{"compound": "CaRbSb", "space_group": "P4/nmm", "method": "r²SCAN+rVV10", "pressure derivative of the average refractive index (dn/dP) [10⁻³ per GPa]": 2.22, "maximum stress-optic coefficient [per TPa]": 26.27, "highest AO figure of merit for longitudinal acoustic waves [10⁻¹⁵ s³/kg]": 8.20, "maximum Brillouin figure of merit n⁷p²/(ρv) [10⁻⁹ m² s/kg]": 96.6}
{"compound": "Tl6TeI4", "space_group": "P4/mnc", "method": "DFT (r2SCAN)", "pressure derivative of the average refractive index (dn/dP) [10⁻³ per GPa]": 169.35, "maximum stress-optic coefficient [per TPa]": 102.04, "highest AO figure of merit for longitudinal acoustic waves [10⁻¹⁵ s³/kg]": 1166.81, "maximum Brillouin figure of merit n⁷p²/(ρv) [10⁻⁹ m² s/kg]": 3995.6}
{"compound": "BaSbSe2I", "space_group": "P2_12_12_1", "method": "r²SCAN+rVV10", "pressure derivative of the average refractive index (dn/dP) [10⁻³ per GPa]": 141.64, "maximum stress-optic coefficient [per TPa]": 188.6, "highest AO figure of merit for longitudinal acoustic waves [10⁻¹⁵ s³/kg]": 1485.38, "maximum Brillouin figure of merit n⁷p²/(ρv) [10⁻⁹ m² s/kg]": 7061.3}
{"compound": "TlTcO4", "space_group": "I41/a", "method": "r²SCAN+rVV10", "pressure derivative of the average refractive index (dn/dP) [10⁻³ per GPa]": 75.66, "highest AO figure of merit for longitudinal acoustic waves [10⁻¹⁵ s³/kg]": 316.8, "maximum Brillouin figure of merit n⁷p²/(ρv) [10⁻⁹ m² s/kg]": 3592.8}